Computed values

Task: estimate the DFT (r2SCAN) result for CaB9N [R-3m].
Answer: volume 8.2 Å³/atom

Task: estimate the r²SCAN+rVV10 result for PdC10N2H10I2 [C2/m].
Answer: energy above hull 212 meV/atom, cohesive energy 4.75 eV/atom, density 2.71 g/cm³ and formation energy with spin-orbit coupling -0.052 eV/atom

Task: estimate the r²SCAN+U result for NdNiO2 [P4/mmm].
Answer: mean Bader basin volume (Nd) 16.0 Å³, mean Bader basin volume (Ni) 12.2 Å³ and mean Bader basin volume (O) 11.3 Å³

Q: What does r²SCAN shifted to the HSE06 gap give for BiAmO₃ [C2/m]?
A: The calculated onset above band gap is 0.01 eV, the onset of direct absorption at 10 per μm is 2.54 eV, the direct absorption at 589 nm is 1.8 per μm and the efficiency of an ideal solar cell 0.5 μm thick by direct absorption is 20.0 %.

Task: estimate the DFT (r2SCAN) result for NaPmPt₄ [F-43m] (remark: 4f levels left out).
Answer: calculated band gap with spin-orbit coupling 0.00 eV

Q: What does DFT (r2SCAN) give for Hg₃AsS₄Br [P6₃mc]?
A: The quadrupole coupling size (Br) is 28.3 MHz and the highest NQR line (Br) is 14.2 MHz.

Q: What does DFT (r2SCAN) give for SrZnSn(PO₄)₂ [P-1]?
A: The bulk over shear modulus is 1.67, the longitudinal sound speed is 4.32 km/s, the transverse sound speed is 2.49 km/s, the mean sound speed is 2.77 km/s, the Debye temperature is 339 K and the minimum lattice thermal conductivity is 0.88 W/(m K).

Task: estimate the hybrid DFT (HSE06) result for Tl₂BeSnF₆ [P1].
Answer: calculated least direct gap 4.15 eV, calculated band gap with spin-orbit coupling 3.88 eV and calculated least direct gap with spin-orbit coupling 3.91 eV

Q: What does DFT (r2SCAN) give for Ti2NiN [Cmcm]?
A: The colour CIELAB (L*) is 79, the colour CIELAB (a*) is -3, the colour CIELAB (b*) is 2 and the colour CIELAB (C*) is 4.

Q: What does DFT (r2SCAN) give for MgZn2F6 [P42/mnm]?
A: The quadrupole coupling size (Zn) is 6.33 MHz and the highest NQR line (Zn) is 1.90 MHz.

Q: What does r²SCAN+rVV10 give for Sr₄As₃ [Pbam]?
A: The energy above hull is 0.0 meV/atom, the cohesive energy is 3.79 eV/atom and the density is 4.50 g/cm³.

Q: What does DFT (r2SCAN) give for Pd₅GaSb [P4/mmm]?
A: The nearest neighbours (Pd–Sb) is 2.66 Å, the nearest neighbours (Pd–Ga) is 2.73 Å and the nearest neighbours (Pd–Pd) is 2.73 Å.

Q: What does r²SCAN+rVV10 give for K₂Ce₂MgSe₆ [C2/m]?
A: The nearest neighbours (Mg–Se) is 2.78 Å, the nearest neighbours (Ce–Se) is 2.85 Å and the nearest neighbours (K–Se) is 3.29 Å.

Q: What does r²SCAN+rVV10 give for Rb₃AsBr₆ [P2₁/c]?
A: The mean Bader charge (Rb) is 0.85 e, the mean Bader charge (As) is 1.10 e and the mean Bader charge (Br) is -0.61 e.

Q: What does DFT (r2SCAN) give for HfCoPt₂ [I4/mmm]?
A: The states at the Fermi level per eV per atom of its element (Hf 5d) is 0.45, the states at the Fermi level per eV per atom of its element (Co 3d) is 0.55 and the states at the Fermi level per eV per atom of its element (Pt 5d) is 0.15.

Q: What does DFT (r2SCAN) give for Dy₂Ti₃Si₄ [P4₁2₁2]?
A: The colour CIELAB (L*) is 74, the colour CIELAB (a*) is -1, the colour CIELAB (b*) is 3 and the colour CIELAB (C*) is 3.

Task: estimate the DFT (r2SCAN) result for Ta5NbC4 [C2/m].
Answer: interband ε2 (3 eV) 17 and interband ε2 (5 eV) 11

Q: What does DFT (r2SCAN) give for Sr₃CaPt₂ [C2/m]?
A: The calculated band gap is 0.00 eV.

Q: What does DFT (r2SCAN) give for La₂RhIrP₂O₂ [P-4m2]?
A: The wavelength (dip in reflectance) is 420 nm and the reflectance (dip in reflectance) is 31 %.

Q: What does r²SCAN+U+rVV10 give for MnCl2·2H2O [C2/m]?
A: The density is 2.36 g/cm³.
Experiment gives it a density of 2.272 g/cm³ (pycnometry).

Q: What does r²SCAN+U+rVV10 give for CrVI4 [P-1]?
A: The mean spins with what they induce (Cr) is 4 μB and the mean spins with what they induce (V) is 3 μB.

Task: estimate the r²SCAN+rVV10 result for KAuSe₃ [C2/c].
Answer: mean Bader basin volume (K) 21.7 Å³, mean Bader basin volume (Au) 28.7 Å³ and mean Bader basin volume (Se) 30.2 Å³

Q: What does r²SCAN+U give for TiNbF₆ [I4/mmm]?
A: The bulk modulus is 94 GPa.

Q: What does DFT (r2SCAN) give for Ba2NbO4 [I4/mmm] (remark: metallic, and in good metals electrons carry most of the heat)?
A: The bulk over shear modulus is 2.23, the longitudinal sound speed is 5.54 km/s, the transverse sound speed is 2.93 km/s, the mean sound speed is 3.28 km/s, the Debye temperature is 386 K and the minimum lattice thermal conductivity is 0.99 W/(m K).